We ran r2SCAN+rVV10 on a Sn atom (in C6H18N3Sn; bonded to 3 N, and to 2 Cu of the surface) of reacted Sn(NMe2)4 (split into C6H18N3Sn (on Cu) and C2H6N (on Cu)) on pristine copper (100) substrate (coverage 0.99 × 10¹⁴ cm⁻²) (remark: other products may be lower) and found that its minimum Sn–N bond length is 2.06 Å, its Sn-N bond length (max) is 2.20 Å, its shortest Sn(adsorbate)–Cu(surface) bond length is 2.61 Å, its longest adsorbate–surface Sn–Cu bond is 2.66 Å and its vertical offset Δz from the highest non-H atom of the pre-adsorption surface is 2.2 Å.